Simulation summary

DFT-PBE predicts that GeAs3 (space group Im-3m) has an E$_{form}$ of 0.10 eV/atom.
RPBE predicts that V3NbO10 (space group Amm2) (remark: doubtful: it includes the strain energy of another functional's geometry) has an E$_{form}$ of -2.25 eV/atom.
DFT-PBE gives monoclinic Sn$_{2}$GeSi$_{5}$ (space group Pm) a lattice constant a of 5.822 Å, a lattice constant b of 4.089 Å and a c-axis length of 8.178 Å.
DFT-PBEsol gives orthorhombic Bi$_{2}$Li$_{9}$Sb (space group Immm) (remark: doubtful) an electron effective mass of 0.36 m_e.
RPBE gives a slab cut parallel to the (010) plane of InScYN$_{3}$ (~7 Å thick, indexed on the ordered crystal's axes, outermost Y replaced by Lu) an E$_{vac}$ − E$_{VBM}$ of 3.89 eV.
DFT-PBE gives the (110) surface of antifluorite PbMg$_{2}$ (19.6 Å thin film) (remark: doubtful) an electronic density of states near the Fermi level (within about 0.2 eV) of 0.077 states/eV per atom.
r²SCAN+D3(BJ) gives a two-dimensional (2D) nanosheet of rhombohedral Sb$_{2}$S$_{3}$ (space group R$\bar{3}$m) (1 ML) an E$_{vac}$ − E$_{CBM}$ of 5.00 eV.
rev-vdW-DF2 predicts that Zr substituting for Y in YAl2 (space group Fd-3m) (1 in 8) (remark: doubtful: it includes the strain energy of another functional's geometry) has a substitution energy E$_{sub}$ of 0.27 eV.